Within r²SCAN, the (20-21) surface of hexagonal La2NiGa3 (No. 191) (no spin) is found to have a work function of 3.6 eV.

Within r²SCAN, the (31-1) surface of monoclinic Cu6B12O25 (No. 5) (remark: may be polar) is found to have a surface energy of 1.0 J/m².

Within r2SCAN+rVV10, hexagonal FeGa3O6 (No. 187) is found to have a shear modulus of 77 GPa and a Young's modulus of 206 GPa.

rhombohedral Cr3MnSi4 (No. 146) was studied in r²SCAN, where its volume equals 12 Å³ per atom.

orthorhombic CaScGaO4 (No. 19) (no spin) was studied in r2SCAN+U, where its formation energy equals -3.1 eV per atom.

Within r²SCAN, monoclinic NiAl3SiN5 (No. 4) is found to have a density of 3.85 g/cm³, an energy above competing phases of 63 meV/atom and a cohesive energy of 5.62 eV/atom.

Within r2SCAN+DMFT at 600 K with a fixed double counting, tetragonal CoPd3Zn4 (No. 139) (double counting: fixed, bands: r2scan, kelvin: 600) is found to have a magnetic ions' share of the states at the poorer edge of the gap by DMFT, taken as 0 if there is no gap or a wide band sets it of 0.00 %.

Within r²SCAN, inverse Heusler Ti2MnAl is found to have a density of 4.69 g/cm³, an energy above competing phases of -71 meV/atom, a cohesive energy of 4.42 eV/atom and a states at Fermi level of 0.05 per eV per atom.

orthorhombic CoPd2ZrO6 (No. 74) was studied in r2SCAN+U, where its formation energy equals -1.6 eV per atom.

cubic Zr4C3 (No. 214) was studied in r²SCAN, where its magnetic moment equals 0.0 μB per atom.

Within r²SCAN, tetragonal Mo3Ge2 (No. 121) (no spin) is found to have a volume of 16 Å³ per atom.

orthorhombic CoPd5Si2 (No. 26) (double counting: fixed, bands: r2scan, kelvin: 600) was studied in r2SCAN+DMFT at 600 K with a fixed double counting, paramagnetic, where its paramagnet's gap by DMFT equals 0.0 eV and its largest instantaneous local moment along one axis by DMFT equals 1.56 μB.

tetragonal Mn2Rh2Al (No. 139) was studied in r²SCAN, where its largest atomic moment equals 3.81 μB, its magnetisation equals 0.00 T, its size of the spin polarisation at Fermi level equals 0.00 % and its lead of parallel spins over the best other order equals -267.4 meV per magnetic atom.

Within r2SCAN+rVV10, monoclinic MoH2F8 (No. 4) is found to have a magnetic moment of 0.0 μB per atom.

orthorhombic Pd6Sn2Ge (No. 62) was studied in r²SCAN, where its magnetic moment equals 0.0 μB per atom.

Within r2SCAN+rVV10, triclinic PtIrBr7 (No. 2) is found to have a magnetic moment of 0.0 μB per atom.